DFT results

formula & case & method & remark & result \\
\hline
Mo(HF)(NH) adsorbed on Mo/N-terminated β-Mo2N(001) & - & RPBE//rev-vdW-DF2 & the same calculation in rev-vdW-DF2 missed its lab check; some starts fell apart, so it may be short-lived & formation energy (against Mo(s), HF(g), NH3(g) and H2(g)) 1.25 eV \\
reaction Co(CH3C(O)CHC(CH2)O)(acac)2* → Co(acac)2* + CH3C(O)CHC(CH2)O* on Al/Co-terminated CoAl(110) & acac: acetylacetonate & r2SCAN+rVV10//rev-vdW-DF2 & the same calculation in rev-vdW-DF2 missed its lab check; close to its periodic image, so may depend on the cell's size; the energy of spin polarization is rev-vdW-DF2's; may be too high, as its change with spin is borrowed; no saddle was found on the path; the slab's lower magnetic state isn't used & energy of the proposed path's top above the adsorbed reactant 0.29 eV \\
gaseous Si(OH)(OEt)2⁺ & singlet, cation of: diethoxo(hydroxo)silicon & ωB97X-D3(BJ) & - & shortest Si-O distance (center to ligand) 1.559 Å; longest Si-O distance (center to ligand) 1.579 Å; smallest O-Si-O angle 119 degrees; largest O-Si-O angle 122 degrees \\
aqueous cleavage of the Si-H bond of Si-H on the dimer of a nine-atom cage cut from Si(100) and capped with H (a cluster model of silicon) by HF2⁻ & 3 further explicit waters, etchant at 1 mol/L, associative path & ωB97M-V/SMD//B3LYP-D4 & this method missed its lab check & Gibbs energy of the reactant complex relative to the separated reactants (25 °C) 29.2 kJ/mol; Gibbs energy of the first transition state relative to the separated reactants (Si-F forms, 25 °C) 86.9 kJ/mol; Gibbs energy of the intermediate relative to the separated reactants (adduct, 25 °C) 61.5 kJ/mol; Gibbs energy of the second transition state relative to the separated reactants (Si-H breaks and H transfer, 25 °C) 111.4 kJ/mol; Gibbs energy of the product complex relative to the separated reactants (25 °C) -24.3 kJ/mol \\
the gas-phase dissociative ionization e⁻ + SiOBr2 → SiOBr + Br⁺ + 2 e⁻ & - & B2GP-PLYP-D3(BJ)//ωB97X-D3(BJ) & not checked against measurements & thermochemical threshold energy at 0 K 15.17 eV \\
gaseous CHF2CF2CH2F⁺ & doublet, cation of: 1,1,2,2,3-pentafluoropropane & ωB97X-D3(BJ) & - & highest Hirshfeld spin population on one F atom 0.09; Hirshfeld spin population on the CH2 group 0.08; Hirshfeld spin population on the C atom that bears no H 0.24; Hirshfeld spin population on the CH group 0.31 \\
individual Ir ad-atom on Ir(111) whose topmost layer has one in four atoms replaced by Co & - & GGA-PBEsol & the added element's arrangement is assumed & distance to the nearest Ir atom (at the easiest hop's saddle) 2.37 Å; height above the clean surface's outermost atom (at the easiest hop's saddle) 1.85 Å; Bader charge (at the easiest hop's saddle) -0.13 e; magnitude of its Hirshfeld spin moment (at the easiest hop's saddle) 0.43 μB \\
gas-phase reaction Mg(OSiMe3)2 → Mg(OSiMe3) + OSiMe3 & - & CCSD(T)//PBE0-D3(BJ) & not checked against measurements & bond dissociation enthalpy at 298 K 491.3 kJ/mol \\
reaction Al(N(CH3)2)(CH3)* → Al(N(CH3)2)* + CH3* on Mo(111) & - & r2SCAN+rVV10//rev-vdW-DF2 & the same calculation in rev-vdW-DF2 missed its lab check & activation barrier from the adsorbed reactant 0.49 eV \\
gas-phase dissociative electron attachment e⁻ + NMe2Pr → (CH3)2NCHCH2CH3 + H⁻ & parent molecule: N,N-dimethylpropylamine & PBE0-D3(BJ)//ωB97X-D3(BJ) & not checked against measurements & thermochemical threshold energy at 0 K 3.12 eV \\
GeH₂(OH)–SGeH₃ + H₃O⁺(aq) (Ge–S acid hydrolysis, GeS₂ cluster model) & 3 further explicit waters, etchant at 1 mol/L, direct path with no adduct & B3LYP-D4/C-PCM & this method missed its lab check; probably too high, as the hydronium must stay beside the bond & Gibbs energy rise at 25 °C (between the two points that set ωB97M-V's barrier) 98.0 kJ/mol \\
gaseous RhCp(OH2)⁺ & doublet, cation of: aqua(cyclopentadienyl)rhodium & ωB97X-D3(BJ) & - & Hirshfeld charge on the Rh atom 0.46 e; Hirshfeld charge on the cyclopentadienyl ligand 0.29 e; Hirshfeld charge on the aqua ligand 0.25 e; Hirshfeld spin population on the Rh atom 0.73; Hirshfeld spin population on the cyclopentadienyl ligand 0.24; Hirshfeld spin population on the aqua ligand 0.02 \\